Computed values

| crystal | space group | system | functional | remark | result |
|---|---|---|---|---|---|
| cubic Mo | Im$\bar{3}$m | germanium as a solute on the (110) face, non-reconstructed (5 4 $\bar{1}$) slab, steps ∥ [1$\bar{1}$1], 11.5 Å terraces, 8.1 Å of step per Ge atom, E = 0 for Ge occupying a first-layer Mo lattice site at the terrace center | RPBE on rescaled PBEsol geometries | not checked against measurements | relative energy of the solute on a step-edge Mo lattice site -0.30 eV; site energy E$_{site}$ of an impurity substituting for an outermost-layer Mo atom at the bottom of the step 0.99 eV; relative energy of the step-bound adatom configuration (additional Mo atom taken at the bulk energy per atom) -0.08 eV; terrace adatom site energy E$_{site}$ (bulk reference for the extra host Mo atom) 0.53 eV |
| AlN | F-43m | interstitial Li at the intrinsic stacking fault on (111), charge +1, relative to its lowest site in the bulk on the polar fault's lower-energy side | r2SCAN (VASP) | not checked against measurements; uncertain by about 0.02 eV from the potential step across the fault | site energy E$_{site}$ for a position adjacent to 3 N and offset 1.1 Å from the middle of the fault toward the anion-polar face 0.759 eV; defect site energy at a distance of 1.4 Å from the central plane of the fault in the cation-face direction (coordination: 3 N) 0.508 eV; relative energy of the site coordinated by 4 Al and 6 N atoms, 3.5 Å from the fault centre towards the cation-terminated face 1.565 eV; site energy E$_{site}$ for a position adjacent to 4 N and offset 3.5 Å from the middle of the fault toward the anion-polar face 0.507 eV; defect site energy at a distance of 4.1 Å from the central plane of the fault in the cation-face direction (coordination: 4 N) 0.001 eV; relative defect energy ΔE at a site with 4 aluminum and 6 nitrogen neighbours, 4.1 Å from the fault mid-plane on the anion-face side 2.068 eV |
| cubic GaP | F$\bar{4}$3m | C substituting for Ga at the (111) coherent twin boundary, rotation-type twin, net charge +1, vs. the equivalent bulk site on whichever side of the polar fault is lower in energy | r2SCAN (VASP) | not checked against measurements; uncertain by about 0.005 eV from the potential step across the fault | E$_{site}$ (hexagonal stacking, 1.2 Å from the fault midplane toward the anion face) 0.049 eV; site energy at 2.0 Å from the fault center toward the cation face (cubic stacking) -0.032 eV; E$_{site}$ (cubic stacking, 4.3 Å from the fault midplane toward the anion face) 0.020 eV; site energy at 5.1 Å from the fault center toward the cation face (cubic stacking) 0.001 eV; E$_{site}$ (cubic stacking, 7.5 Å from the fault midplane toward the anion face) 0.002 eV |
| cubic Ag | Fm$\bar{3}$m | interstitial carbon at a coherent (111) twin boundary, relative to the most stable bulk site | RPBE on rescaled r2SCAN geometries (VASP) | not checked against measurements | relative energy of the site adjacent to 6 silver atoms at a distance of 1.2 Å from the middle of the fault -0.070 eV |
| BP | F-43m | Tl on B's site at the coherent twin boundary on (111), a rotation twin, charge 0, relative to its site in the bulk | r2SCAN (VASP) | not checked against measurements | E$_{site}$ (hexagonal stacking, 1.0 Å from the fault midplane toward the anion face) -0.242 eV; site energy at 1.6 Å from the fault center toward the cation face (cubic stacking) -0.145 eV; E$_{site}$ (cubic stacking, 3.6 Å from the fault midplane toward the anion face) 0.063 eV; site energy at 4.3 Å from the fault center toward the cation face (cubic stacking) 0.013 eV; site energy at 6.9 Å from the fault center toward the cation face (cubic stacking) 0.002 eV |
| cubic Au | Fm$\bar{3}$m | interstitial F atom at an intrinsic stacking fault (ISF) on (111), relative to the most stable bulk site | r2SCAN (VASP) | not checked against measurements | relative energy of the site adjacent to 6 gold atoms at a distance of 0.0 Å from the middle of the fault -0.020 eV; relative energy of the site adjacent to 4 gold atoms at a distance of 0.7 Å from the middle of the fault 0.031 eV; relative energy of the site adjacent to 4 gold atoms at a distance of 3.0 Å from the middle of the fault 0.001 eV; relative energy of the site adjacent to 4 gold atoms at a distance of 4.2 Å from the middle of the fault 0.002 eV; relative energy of the site adjacent to 6 gold atoms at a distance of 11.9 Å from the middle of the fault 0.281 eV |
| cubic Ge | Fd$\bar{3}$m | interstitial chromium at a coherent (111) twin boundary, charge state +1, relative to its most stable bulk site | PBEsol on rescaled r2SCAN geometries (VASP) | not checked against measurements | relative energy of the site adjacent to 6 germanium atoms at a distance of 0.0 Å from the middle of the fault -0.004 eV |
| AlSb | F-43m | interstitial Li at the intrinsic stacking fault on (111), charge +1, relative to its lowest site in the bulk on the polar fault's lower-energy side | HSE06 on r2SCAN geometries (VASP) | not checked against measurements; uncertain by about 0.005 eV from the potential step across the fault | relative energy of the site coordinated by 3 Al and 3 Sb atoms, 1.7 Å from the fault centre towards the cation-terminated face -0.012 eV |